First-principles data

HSE06 hybrid DFT gives ordered In0.25Al0.75As (I-42m) a calculated E_g^dir of 2.17 eV.
r2SCAN meta-GGA predicts that the (11-20) surface of Cd4ZnO5 (R3m) has an ionization potential (IP) of 5.76 eV.
r²SCAN, from the optical spectrum gives Ta5GaSn2 (I4/mcm) a plasma frequency of the Drude term of 3.14 eV.
r2SCAN meta-GGA gives Sc2OS (P-3m1) (remark: the magnetic order is undecided) a magnetization M of 0.20 μ_B/atom.
strained cells' levels (r²SCAN, without spin-orbit coupling) predicts that HgP2 (Pna21) (temperature: 300, bands: hse06, carriers: holes, doping: 19) has a DP constant for holes of 2.0 eV.
r2SCAN meta-GGA predicts that KBa2CaHf3TaO12 (P1) (temperature: 300) has a r2SCAN BTE lattice thermal conductivity along c at room temperature of 1.99 W/m·K.
r2SCAN meta-GGA predicts that the LiPdF5 (110) surface (C2/c) has a γ_surf of 0.24 J m-2.
r²SCAN+U predicts that CuTiO3 (Cm) has a formation enthalpy of -2.22 eV atom⁻¹.